r²SCAN run on Ho(TeO3)Cl (Pnma, orthorhombic) finished: maximum polar LO phonon wavenumber = 851 1/cm
r²SCAN run on Ba2(NO3)(OH)3 (P-62m) finished: maximum polar LO phonon wavenumber = 3773 1/cm
r2SCAN+U and HSE06 run on Mg2Co3O8 (P-1, triclinic) finished: maximum polar LO phonon wavenumber = 768 1/cm
r2SCAN and r2SCAN+rVV10 run on Ba2Cu2ZrSe5 (C2/m, monoclinic) finished: maximum polar LO phonon wavenumber = 231 1/cm
r2SCAN+U and HSE06 run on sodium manganese pyrophosphate (Na2MnP2O7) (P-1, triclinic) finished: maximum polar LO phonon wavenumber = 1245 1/cm
PBEsol+U run on Sr2BiIrO6 (R-3) finished: maximum polar LO phonon wavenumber = 547 1/cm
r2SCAN+U and HSE06 run on PrMnGeO5 (P-1, triclinic) finished: maximum polar LO phonon wavenumber = 824 1/cm
r²SCAN run on Ca2ScSbO6 (C2/m, monoclinic) finished: maximum polar LO phonon wavenumber = 784 1/cm
r²SCAN run on Ba3Zn5In2O11 (F-43m, cubic) finished: maximum polar LO phonon wavenumber = 596 1/cm
r2SCAN+U and HSE06 run on MnTiTeO6 (P-31c, trigonal) finished: maximum polar LO phonon wavenumber = 753 1/cm
r²SCAN run on Ca4P6N12S (I-43m, cubic) finished: maximum polar LO phonon wavenumber = 1212 1/cm
r²SCAN run on Ba7Ti2Ta4O21 (R-3m, rhombohedral) finished: maximum polar LO phonon wavenumber = 867 1/cm